cubic Mo3 Si1 (space group No. 223), interstitial P atom, another low site, P next to 5 Mo and 2 Si, host Mo displaced off the lattice sites, 1.22 Å from the nearest ideal Mo site by r2SCAN (remark: rough, from a coarse k-mesh) → Ω_rel 19.0 Å3
cubic BAs, Ge at the B position, in its lowest form at each charge by HSE06 (remark: not checked against measurements) → V_rel (q = 0) 15.5 Å3, slope of the defect formation energy versus biaxial strain in the (001) plane (tensile positive) for charge state 0 -215 meV/%, strain derivative of the defect formation energy under uniaxial tension along [110], charge state 0 -106 meV/%
rutile SnO2, Re at the Sn position, in its lowest form at each charge by HSE06 (remark: not checked against measurements) → defect relaxation volume in charge state +1 at E_F = E_VBM -4.3 Å3, relaxation volume at charge +1, Fermi level at the bottom of the conduction band 4.6 Å3